Simulation summary

| formula | space group | case | theory | remark | result |
|---|---|---|---|---|---|
| NiAs-type AsTi | - | strained +3% in shear between [112̄0] and [11̄00] | LAK | - | N(E) within ~0.2 eV of E_F 0.761 states/eV per atom; average Fermi velocity 3.156 10⁵ m/s; total energy per atom referenced to zero strain 2.885 meV per atom; tangential stress 1.715 GPa |
| KRbLaYTe3S | Pm | - | PBEsol | - | enthalpy of formation -1.53 eV per atom |
| Br₆GeNa₂Sr | R3 | - | PBEsol | - | enthalpy of formation -1.54 eV per atom |
| Pt₅W | P6̄2m | pressure: 1.5 GPa | HSE12s | - | N(E) within ~0.2 eV of E_F 0.812 states/eV per atom |
| CoPd7 | I4/mmm | - | MACE-MPA-0 (machine-learned potential) | - | bulk elastic modulus 153 GPa |
| Ca₂S₃Sn | P3̄m1 | - | optB88-vdW | - | lowest optical-branch frequency at the BZ center (negative for an imaginary mode) 68.39 1/cm |
| hcp Sr | P63/mmc | - | vdW-DF-cx | - | N(E) within ~0.2 eV of E_F 1.189 states/eV per atom; average Fermi velocity 1.858 10⁵ m/s |
| BrF₄Li | I4̄ | - | r2SCAN+D3(BJ)-ATM | - | static dielectric constant κ 5.0 |
| CdMgS₂Se₂Zn₂ | C2 | (001)-plane biaxial strain: -2.25% | MACE-MPA-0 (machine-learned potential) | - | lowest optical-branch frequency at the BZ center (negative for an imaginary mode) 62.53 1/cm |
| CoIrRu₂Sc₂ | C2/m | - | PBEsol | - | N(E) within ~0.4 eV of E_F 0.990 states/eV per atom; spin polarization around the Fermi energy -11.37 %; shear modulus (VRH average) 69.02 GPa; modulus of elasticity (Hill average) 186.2 GPa; largest normal-mode wavenumber at the simulation cell's Brillouin-zone center 306.5 1/cm; largest local spin magnetic moment μ_spin 0.516 μ_B |
| Zr5Zn | P-62m | +0.75% shear strain between [1-100] and [11-20] | PBEsol | - | lowest optical-branch frequency at the BZ center (negative for an imaginary mode) 66.66 1/cm |
| Cr₃HfMoZr | R3m | - | PBEsol | - | aggregate compressional wave velocity V_P 5.509 km s⁻¹; v_t (polycrystal) 2.620 km s⁻¹; θ_D from elastic constants 353.5 K |
| Ru₂VZn | Fm3̄m | pressure: 10 GPa | HSE06 | - | lowest optical-branch frequency at the BZ center (negative for an imaginary mode) 180.6 1/cm |
| AlPSeSi | P3m1 | - | HSE06+D3(BJ) | - | calculated minimum vertical band gap 2.626 eV |
| Na₃O₄Ta | C2/m | - | r2SCAN | doubtful | hole effective mass (harmonic mean over directions) 1.619 m₀ |
| CaLa2GeO | P4/mmm | on the lattice of CaLa2SnO | r2SCAN | - | calculated band gap 0.00 eV |